Simulation summary

WC gives BeCd2SeTe2 (space group P3m1, #156) a theoretical E_g^dir of 0.447 eV. PBEsol predicts that Sr2P2O7 (space group C2/m, #12) (+2.25% shear strain between [001] and [010]) has a theoretical E_g^dir of 5.192 eV.